Calculated properties

formula; case; functional; force pulling the SiCl back (at 120.16 fs) [eV/Å]; force pulling the SiCl back (at 153.35 fs) [eV/Å]
chlorine-terminated silicon (100) in the 2×1 reconstruction (one Cl at each end of every dimer); recoil ejection of SiCl from the surface, 9.525 eV of recoil energy imparted along the outward normal to the entire SiCl moiety, attached via 3 Si–Si bonds with its Si lying 1.94 Å beneath the topmost atom, 1.18 nm² simulation cell, 0 K, single run; r2SCAN molecular dynamics; 0.68; 0.34